Task: estimate the PBE0-D3(BJ) on r²SCAN+rVV10 geometries result for the reaction Si-O + H2O → Si-OH + H-O of one molecule with one Si-O bond in porous organosilicate glass (SiCOH) with two methyl groups to three Si (modelled as Si27C18O45H54) (at one 1.63 Å bond picked as typical, with the attacked Si bonded to 3 O and 1 C, and the leaving O to 2 Si at an angle of 134° to the bond) (remark: not checked against measurements; the glass is a bond-switching model).
Answer: pre-reactive complex energy relative to the separated reactants (free molecule and empty glass) -0.35 eV

Task: estimate the r²SCAN on r²SCAN+rVV10 geometries result for the reaction Si-CH3 + HCl → Si-Cl + CH4 of one molecule with one Si-CH3 bond in amorphous hydrogenated silicon carbonitride (a-SiCN:H) containing 39 at.% hydrogen (Si36N22C28H54 model) (scission of one 1.87 Å bond chosen for its low-lying transition state, with 1 N and 3 C around the attacked silicon and 3 H and 1 Si around the leaving carbon, whose other bonds lie 111°, 111° and 112° from it) (remark: not checked against measurements; the glass is a bond-switching model).
Answer: pre-reactive complex energy relative to the separated reactants (free molecule and empty glass) -0.02 eV

Task: estimate the PBE0-D3(BJ) on r²SCAN+rVV10 geometries result for the reaction Si-Si + H2O → Si-OH + H-Si of one molecule with one Si-Si bond in hydrogenated amorphous silicon carbide (SiC:H) with 42% H (modelled as Si40C44H60) (at one 2.39 Å bond picked for a low transition state, with the attacked Si bonded to 2 C and 2 Si, and the leaving Si to 1 H, 2 C and 1 Si at angles of 98°, 116° and 116° to the bond) (remark: not checked against measurements; the glass is a bond-switching model).
Answer: pre-reactive complex energy relative to the separated reactants (free molecule and empty glass) -0.18 eV